When Cs3Bi7Se12 (Cm) (-1% uniaxial strain along [100]) is calculated with DFT-PBEsol, the computed energy gap is 0.54 eV.